Within DFT-PBEsol, Co₃FeMnNi₂Pt in P2/m (+1.2% biaxial strain in the (001) plane) is found to have a computed energy gap of 0.0 eV.
Within LAK, Mg₆O₈Sn in Fm-3m (+0.75% biaxial strain in the (001) plane) (remark: doubtful) is found to have a hole conductivity effective mass (directional harmonic mean) of 1.588 m0.
Co₂CuVZr₂ in P2₁/m was studied in r2SCAN+rVV10, where its E_form equals -0.2 eV per atom.
Within rev-vdW-DF2, H₂ILi in P2₁/m (+1.5% biaxial strain in the (001) plane) is found to have a strain energy of 0.829 meV per atom and a ⟨σ∥⟩ (tension positive) of 0.427 GPa.